Simulation summary

BaHfBi2O8 (No. 12); r2SCAN+D3(BJ)-ATM (remark: doubtful); static permittivity 20.0